Computed values

amorphous Ga-Zn oxide (Ga:Zn = 2:1), O atom (neighbours Ga at 1.83 Å (which has 4 O), Ga at 1.94 Å (5 O), Ga at 1.95 Å (4 O); 2.88 Å from the defect) at interstitial H (charge -1; as H on metal; nearest metals Ga at 1.6 Å, Zn at 2.5 Å, Zn at 3.0 Å, Zn at 3.1 Å and Zn at 3.2 Å) by LAK on r2SCAN geometries (remark: such values missed their lab check; a learned potential made the glass; usually not the lowest form at this charge) => C_Q(¹⁷O) 3.45 MHz, quadrupole asymmetry parameter η 0.83